DFT results

[PBEsol] In2BiSbSe4 in C2/m: volume per atom = 26.6 Å³ per atom